First-principles data

## KPb$_2$P$_5$O$_{15}$ (Pc)
r²SCAN results
hole effective mass m$_h$* at 12° from the (100) normal: 2.1 m0
effective mass of holes at 12° to the c-axis: 3.4 m0
effective mass of holes in the b direction: 34 m0

## CaAgAs (P6$_3$mc)
r²SCAN results
hole effective mass m$_h$* in the (001) plane: 0.14 m0
m$_h$* along c: 0.75 m0

## Sr$_2$Cu$_2$Cl$_7$ (C2/m)
r²SCAN+rVV10 results
effective hole mass along a direction tilted 24° from the normal to the a–b plane: 1.4 m0
effective mass of holes in the b direction: 7.2 m0
hole mass along an axis tilted 9° from [10$\bar{1}$]: 7.7 m0

## Na$_3$Tl(NO$_3$)$_4$ (R32)
r²SCAN results
hole effective mass m$_h$* in the (001) plane: 11 m0

## C$_{13}$H$_{16}$O$_5$ (C2)
r²SCAN+rVV10 results
effective mass of holes in the b direction: 3.4 m0
m*$_h$,a: 28 m0

## K$_4$BiH (Cmcm)
r²SCAN+rVV10 results
m*$_h$,a: 0.56 m0
m$_h$* along c: 9.4 m0
effective mass of holes in the b direction: 12 m0

## Sr$_4$RhO$_6$ (R$\bar{3}$c)
r²SCAN results
hole effective mass m$_h$* in the (001) plane: 2.3 m0
m$_h$* along c: 3.3 m0

## Cs$_3$Mg$_2$PaS$_6$ (C2/m)
r²SCAN+rVV10 results
effective mass of holes in the b direction: 1.1 m0
hole effective mass m$_h$* at 14° from the (100) normal: 1.7 m0
effective mass of holes at 14° to the c-axis: 3.2 m0

## RbNa$_2$H$_3$ (Immm)
r²SCAN results
effective mass of holes in the b direction: 0.93 m0
m*$_h$,a: 3.0 m0
m$_h$* along c: 8.9 m0

## Sr$_3$P$_{14}$ (P2$_1$/c)
r²SCAN results
hole effective mass m$_h$* at 8° from the (100) normal: 1.8 m0
effective mass of holes at 8° to the c-axis: 2.8 m0
effective mass of holes in the b direction: 2.9 m0

## NaCuHg$_2$F$_8$ (Cmmm)
r²SCAN results
m*$_h$,a: 5.2 m0
m$_h$* along c: 5.5 m0
effective mass of holes in the b direction: 10 m0

## NaTlTiO$_3$ (C2/c)
r²SCAN results
hole mass along an axis tilted 9° from [10$\bar{1}$]: 0.66 m0
hole mass along an axis tilted 6° from [101]: 0.84 m0

## K2CdUS4 (P2/m)
r²SCAN+rVV10 results
effective mass of holes in the b direction: 0.72 m0
hole mass along an axis tilted 5° from [101]: 37 m0

## InCrI$_6$ (C2)
r²SCAN+U+rVV10 results
hole effective mass along [101]: 0.73 m0
effective mass of holes in the b direction: 2.4 m0
hole mass along an axis tilted 2° from [10$\bar{1}$]: 3.6 m0

## KGeF$_3$ (P2$_1$/m)
r²SCAN+rVV10 results
effective mass of holes in the b direction: 1.2 m0
m*$_h$,a: 2.7 m0
out-of-plane hole effective mass (⊥ ab): 43 m0

## DyCrTeO$_6$ (P$\bar{3}$1c)
r²SCAN+U results
hole effective mass m$_h$* in the (001) plane: 4.1 m0
m$_h$* along c: 5.8 m0